Ba$_{6}$Sr$_{3}$Zn (P2$_{1}$/m, monoclinic) by r²SCAN => mean Bader charge (Ba) 0.34 e, mean Bader charge (Sr) -0.11 e, mean Bader charge (Zn) -1.70 e
Ba2Cu2ThSe5 (C2/m) by r2SCAN+rVV10 => mean Bader charge (Ba) 1.45 e, mean Bader charge (Cu) 0.32 e, mean Bader charge (Th) 2.17 e, mean Bader charge (Se) -1.14 e
Ge$_{2}$SiO$_{6}$ (C2/c, monoclinic) by r²SCAN => mean Bader charge (Ge) 2.57 e, mean Bader charge (Si) 3.34 e, mean Bader charge (O) -1.41 e
Ti$_{5}$Ni$_{2}$Ge (I4/mcm, tetragonal) by r²SCAN => mean Bader charge (Ti) 1.07 e, mean Bader charge (Ni) -1.62 e, mean Bader charge (Ge) -2.10 e
NpH$_{2}$F$_{4}$ (P2/m, monoclinic) by r2SCAN+rVV10 => mean Bader charge (Np) 2.82 e, mean Bader charge (H) 0.01 e, mean Bader charge (F) -0.71 e
TlInGe$_{2}$Cl$_{8}$ (P$\bar{1}$, triclinic) by r2SCAN+rVV10 => mean Bader charge (Tl) 0.76 e, mean Bader charge (In) 1.72 e, mean Bader charge (Ge) 1.15 e, mean Bader charge (Cl) -0.60 e
Mg$_{6}$Rh$_{5}$Au (Cmmm, orthorhombic) by r²SCAN => mean Bader charge (Mg) 1.59 e, mean Bader charge (Rh) -1.59 e, mean Bader charge (Au) -1.58 e
KNi$_{2}$S$_{2}$ (I4/mmm, tetragonal) by r²SCAN => mean Bader charge (K) 0.81 e, mean Bader charge (Ni) 0.53 e, mean Bader charge (S) -0.94 e
Ti$_{3}$MoZn$_{2}$ (P4/mmm, tetragonal) by r²SCAN => mean Bader charge (Ti) 1.11 e, mean Bader charge (Mo) -1.25 e, mean Bader charge (Zn) -1.04 e
Tb$_{2}$Pt$_{7}$In$_{16}$ (Cmmm, orthorhombic) by r²SCAN => mean Bader charge (Tb) 1.57 e, mean Bader charge (Pt) -1.42 e, mean Bader charge (In) 0.43 e
Ta$_{2}$MoB$_{6}$ (P6/mmm, hexagonal) by r²SCAN => mean Bader charge (Ta) 1.57 e, mean Bader charge (Mo) 0.93 e, mean Bader charge (B) -0.68 e
Ta3MoS6 (P6322) by r²SCAN => mean Bader charge (Ta) 1.64 e, mean Bader charge (Mo) 1.25 e, mean Bader charge (S) -1.03 e
K$_{2}$SrFeO$_{4}$ (I$\bar{4}$, tetragonal) by r2SCAN+U => mean Bader charge (K) 0.83 e, mean Bader charge (Sr) 1.59 e, mean Bader charge (Fe) 1.78 e, mean Bader charge (O) -1.26 e
La$_{2}$IrAu$_{3}$Ge$_{4}$ (P4mm, tetragonal) by r²SCAN => mean Bader charge (La) 1.64 e, mean Bader charge (Ir) -1.25 e, mean Bader charge (Au) -0.84 e, mean Bader charge (Ge) 0.12 e
Cs3AcF7 (Cm) by r²SCAN => mean Bader charge (Cs) 0.92 e, mean Bader charge (Ac) 2.45 e, mean Bader charge (F) -0.75 e
LaRuIrB$_{2}$ (I$\bar{4}$m2, tetragonal) by r²SCAN => mean Bader charge (La) 1.64 e, mean Bader charge (Ru) -0.32 e, mean Bader charge (Ir) -0.84 e, mean Bader charge (B) -0.24 e